a shorted capacitor of monoclinic (P21/c) HfO2 (001) between Si-ended CoSi2(001) electrodes, 8 cation planes thick, clamped to the polar phase's lattice, twofold axis a along the polar phase's long axis, fluorite-type CoSi2 strained to fit the film, abrupt single-domain model by LDA on r2SCAN+rVV10 geometries (remark: not checked against measurements; the electrode is strained by up to 5.6%) => excess energy over the otherwise identical capacitor with a polar film -22 meV per formula unit, part of the energy relative to the polar capacitor that comes from the two interfaces and the field 0.23 J/m²
t-phase (P42/nmc) Hf0.5Zr0.5O2(100) capacitor with shorted top and bottom W(110) electrodes, 8 cation planes thick, ordered alloy, clamped to the polar phase's lattice, pseudocubic indices, fourfold axis in the plane along the polar phase's long axis, bcc W strained to fit the film, abrupt single-domain model by RPBE on r2SCAN+rVV10 geometries (remark: not checked against measurements) => excess energy over the otherwise identical capacitor with a polar film 79 meV per formula unit, part of the energy relative to the polar capacitor that comes from the two interfaces and the field 0.15 J/m²
shorted MIM structure with titanium-terminated TiN(111) plates and a (100)-oriented P42/nmc ZrO2 dielectric, 8 cation planes thick, clamped to the polar phase's lattice, pseudocubic indices, fourfold axis in the plane along the polar phase's long axis, rock-salt TiN strained to fit the film, abrupt single-domain model by PBEsol on r2SCAN+rVV10 geometries (remark: not checked against measurements) => excess energy over the otherwise identical capacitor with a polar film 4 meV per formula unit